First-principles data

crystal & space group & system & theory & remark & result \\
\hline
the reaction Co(CH3NC(CH3)NCH2)* → Co* + CH3NC(CH3)NCH2* on Al/Co-terminated CoAl(110) & - & - & harmonic transition-state theory on rev-vdW-DF2 & this method missed its lab check on barriers; the program warned about an electronic state & log10 k_fwd (s⁻¹) at 200 °C 4.7; log10 k_fwd (s⁻¹) at 300 °C 6.1; log10 k_fwd (s⁻¹) at 400 °C 7.1; log10(k_rev/s⁻¹) at 300 °C, per site at unit coverages 7.4 \\
cadmium-doped wurtzite ZnO (25% of cation sites) & - & stress-free, one quasi-random Zn36Cd12O48 cell & GGA-PBEsol & not checked against measurements; the gap is narrow, which makes responses unsure & piezoelectrically stiffened longitudinal sound velocity along the c axis 5.71 km/s \\
ZrO2 & Pca21 & interstitial As & HSE & a lower state may be missing; the guest may have taken a host atom's site; the host's gap may be too narrow; this method missed its lab check & (3-/1+) level relative to the valence band maximum 3.69 eV; (3-/1+) level's depth below the conduction band minimum 1.84 eV \\
RhSi & Pnma & r2SCAN structure, axes b < a < c & r2SCAN + spin-orbit coupling + Boltzmann transport with a constant mean free path & the same calculation in r2SCAN missed its lab check; the mean Hall coefficient's sign depends on the scattering that is assumed; so anisotropic that a polycrystal's value can lie far from the mean & ordinary RH at 295 K (H ∥ a, low-field limit, negative if electron-like) 1.16 ×10⁻¹⁰ m³/C; low-field Hall coefficient R0 for H ∥ b at T = 295 K 2.50 ×10⁻¹⁰ m³/C; low-field ordinary RH (295 K, H ∥ c) -4.35 ×10⁻¹⁰ m³/C; direction-averaged initial slope dρ_H/dB of the ordinary Hall resistivity at 295 K (negative if electron-like) -0.231 ×10⁻¹⁰ m³/C \\
clean TiN(100) surface & - & reaction ethanedithiol → C2H5S2* + H* (by S-H scission, with the H going to the surface's N; ethanedithiol = 1,2-ethanedithiol), 1.16 nm² cell & optB88-vdW//r2SCAN+rVV10 & not checked against measurements & final-state energy with products adsorbed, relative to reactants at infinite separation -1.39 eV \\
an S vacancy near the interface of amorphous Al2O3 on monolayer MoS2 & - & 1.5 Å into the monolayer MoS2 from interface 2, at a site bonded to 3 Mo & TASK & one site in one model; shallow levels aren't counted; a nearby site is lower; a lower state of another sort isn't counted; a broken-symmetry spin state & thermodynamically stable charge state for a Fermi energy at the VBM of single-layer MoS2 1 e; energetically most favourable defect charge with the Fermi level at the CB edge of a single MoS2 layer -1 e \\
InGaZnO4 with an amorphous structure & - & Zn atom (bonded to 4 O; to 5 O without the defect; 2.32 Å from the defect) at an O vacancy (charge +2; the missing O was bonded to 1 Ga and 3 Zn; nearest metals Zn at 2.1 Å, Zn at 2.1 Å, Ga at 2.1 Å, Zn at 2.3 Å and Ga at 3.1 Å) & HSE06 on r2SCAN geometries & such values missed their lab check; a learned potential made the glass & C_Q(⁶⁷Zn) -32.8 MHz \\
Hf(NH2)Cl2 adsorbed on the Hf/N termination of HfN(100) & - & - & RPBE//rev-vdW-DF2 & the same calculation in rev-vdW-DF2 missed its lab check & ΔE_form (ref. Hf(s), HCl(g), NH3(g), H2(g)) -4.47 eV \\
gaseous GeI & - & name: iodogermylidyne radical & binary-encounter-Bethe (BEB) theory on Hartree-Fock orbitals with an ωB97M-V threshold & not checked against measurements & total EI cross section (8 eV) 0.175 Å²; total EI cross section (10 eV) 0.650 Å²; total EI cross section (12 eV) 1.93 Å²; total EI cross section (15 eV) 3.92 Å²; total EI cross section (20 eV) 6.34 Å²; total EI cross section (30 eV) 8.80 Å² \\
H_i defect in amorphous Ga-Zn oxide, cation ratio Ga:Zn = 1:2 & - & charge -1, as a hydroxyl whose O is bonded to Zn at 2.06 Å, Zn at 2.10 Å, Zn at 2.12 Å, with the next O 1.66 Å from H & r²SCAN & a learned potential made the glass; this method's wavenumbers just missed their lab check & calculated harmonic O-H stretch frequency 2923 cm^-1; length of the O–H bond 1.006 Å; Bader charge of the hydrogen atom 0.61 e \\
gaseous Co(CO)(NO)(OH2) & - & name: aqua(carbonyl)(nitrosyl)cobalt & ωB97X-D3(BJ) & - & zero-point energy correction 1.077 eV; lowest vibrational frequency in the harmonic approximation 56 cm^-1; maximum harmonic vibrational wavenumber 3942 cm^-1 \\
a-In-Ga-Zn-O (In:Ga:Zn = 1:4:1) containing an H_i defect & - & 174-atom sample no. 4 & DD-PBE0 + transition-state theory with r2SCAN prefactors & a learned potential made the glass; the activation energy is too high, to judge by measurements & activation energy of the defect's diffusivity at charge +1, 100 to 400 °C 1.57 eV; log10 of the pre-exponential factor of the diffusion coefficient in cm²/s, q = +1, from 100 to 400 °C -1.9 \\
gaseous GeMe2(OMe) & - & name: methoxodimethylgermanium & ωB97M-V without VV10//ωB97X-D3(BJ) & - & dipole moment 1.34 D \\
a single Cu adatom at a close-packed step, with Ag in every second site of its edge, of Cu(100) & - & - & transition-state theory on RPBE with r2SCAN+rVV10's prefactor & the same calculation in r2SCAN+rVV10 missed its lab check on barriers; the adatom is metastable, as it's lower once it enters or rearranges the surface; the added element's arrangement is assumed & downhill hop rate across the step edge, per path, 25 °C 14 s⁻¹; downhill hop rate across the step edge, per path, 100 °C 2900 s⁻¹; downhill hop rate across the step edge, per path, 250 °C 1.2e+06 s⁻¹; downhill hop rate across the step edge, per path, 400 °C 3.6e+07 s⁻¹ \\
In0.5Ga0.5P(001) 2×2 surface under H coverage & - & reaction Mg(C5H5)2(g) + H* → MgC5H5* + C5H6(g) (exchange with a surface group; the molecule's C atom bonds to the surface group's H atom, and the rest of the molecule stays on the surface) at a surface P atom, one H on each dimer, 1.28 nm² cell & transition-state theory on HSE06-D3(BJ)//r2SCAN+rVV10 & not checked against measurements; one random arrangement of the alloy; the products lie above the transition state & common logarithm of the rate constant in s⁻¹ for the adsorbed reactant to cross the barrier at 400 °C 7.8; common logarithm of the rate constant in s⁻¹ for the adsorbed reactant to cross the barrier at 550 °C 8.8; common logarithm of the rate constant in s⁻¹ for the adsorbed reactant to cross the barrier at 700 °C 9.4 \\
gas-phase reaction NbI5 + H2O → NbI4(OH) + HI & - & - & transition-state theory on r2SCAN-D4//PBE0-D3(BJ) & not checked against measurements; the barrier from the reactants' complex may be much higher & decadic logarithm of the rate per molecule (s⁻¹) at T = 200 °C with 100 Pa of the co-reactant 0.9; decadic logarithm of the rate per molecule (s⁻¹) at T = 300 °C with 100 Pa of the co-reactant 1.2; decadic logarithm of the rate per molecule (s⁻¹) at T = 400 °C with 100 Pa of the co-reactant 1.4 \\
the reaction CH3CCHN(CH3)CH3* → CH3CCN(CH3)CH3* + H* on Al/Ni-terminated NiAl(110) & - & - & r2SCAN+rVV10//rev-vdW-DF2 & not checked against measurements & reaction energy with each species adsorbed separately -0.04 eV \\
CH3Cl* on TiSi2(131) (C54 phase, Si/Ti termination, cell with a < b < c) & - & - & detailed balance with unit sticking on rev-vdW-DF2 & this method missed its lab check on binding energies & log10 of the desorption rate constant in s⁻¹ at 200 °C 5.9; log10 of the desorption rate constant in s⁻¹ at 300 °C 7.5; log10 of the desorption rate constant in s⁻¹ at 400 °C 8.5 \\
fluorinated (111) surface of cubic bixbyite In2O3, 3.4 F atoms/nm² & - & reaction In* + F* + H(Me2amd)(g) → In(Me2amd)* + HF(g) (Me2amd = N,N'-dimethylacetamidinate) at a top In atom (originally bonded to 3 O and 3 F), 1.78 nm² cell & RPBE//r2SCAN+rVV10 & not checked against measurements; a state may be metastable & reaction energy of the ligand's uptake 1.24 eV \\
low quartz (SiO2) & - & vacancy–B complex (v_O–B_Si), net spin 1 μB at charge 0 and 0 μB at charge -1 & DD-r2SCAN + one-dimensional multiphonon theory with HSE06 coupling & the pair isn't bound at some charges; one vibration describes it poorly; near or past the s-wave limit, so it only shows fast capture; depends on where the coupling is taken; such values missed their lab check badly, and real capture can be far faster & electron capture cross-section σn at room temperature via direct multiphonon emission, defect charge q = 0 before capture 6.5e-18 cm² \\
non-crystalline In–Ga–Zn oxide with [In]:[Ga]:[Zn] = 1:1:4 & - & O atom (neighbours Zn at 1.98 Å (which has 4 O), Zn at 2.00 Å (4 O), Zn at 2.01 Å (3 O), Zn at 2.09 Å (4 O); 2.47 Å from the defect) at an O vacancy (charge +1; the missing O was bonded to 3 Zn; nearest metals Zn at 1.9 Å, Zn at 1.9 Å, Zn at 2.5 Å, Zn at 3.0 Å and Zn at 3.0 Å) & LAK on r2SCAN geometries & a learned potential made the glass; it may ionize in a larger cell; this form is never the stable one in HSE06 & s-orbital spin population in the atom's PAW sphere 0.008 electrons; spin-up minus spin-down p occupancy of the atom's PAW sphere 0.032 electrons \\
N2-adsorbed hydroxylated anatase TiO2 (001) surface, 4.7 terminal OH groups/nm² & - & coverage 0.78 per nm², intact & HSE06-D3//r2SCAN+rVV10 & not checked against measurements; the real surface's reconstruction is left out & adsorption energy E_ads (negative = exothermic) -0.21 eV \\
N-terminated NaCl-type TiN(111)/fcc Rh(111) heterostructure & - & listed from the bottom up, matched at 7:9 surface cells, strained by up to 0.9%, each crystal's close-packed rows turned from the last one's by 19° & r2SCAN + Landauer transport & this method missed its lab check on sharp joins of pure metals; an idealized interface; it has moments that may be an artifact & resistance-area product 1.44 fΩ m²; average reflected fraction of electrons incident from the lower TiN crystal 63.1 %; mean electron reflection probability for incidence from the upper Rh 77.8 %; Landauer G/A 0.4894 ×10¹⁵ S/m² \\
Zr-doped SnO2 (P42/mnm, 2.08% of Sn sites substituted, 5.7×10²⁰ cm⁻³) & - & periodic array of neutral dopants, at the undoped r2SCAN lattice, no spin-orbit coupling & r²SCAN & not checked against measurements & v_doped/v_undoped (conduction band velocity, supercell folding corrected, at the filling level for one electron per dopant) 0.98; conduction-band unfolding weight at the nominal Fermi energy for one electron per impurity 97 %; fraction of conduction-band weight on zirconium at the level one electron per dopant would fill to 0.2 %; projected weight of the undoped conduction band on the atom to be replaced, at the level one electron per dopant would reach 1.1 % \\